At the PET-OMat-S (machine-learned potential) level, Zn5S3SeTe [R3m] (+1.5% biaxial strain in the (10-10) plane) shows a minimum optical phonon frequency ω_min at the Γ point (imaginary modes negative) of 35.20 1/cm.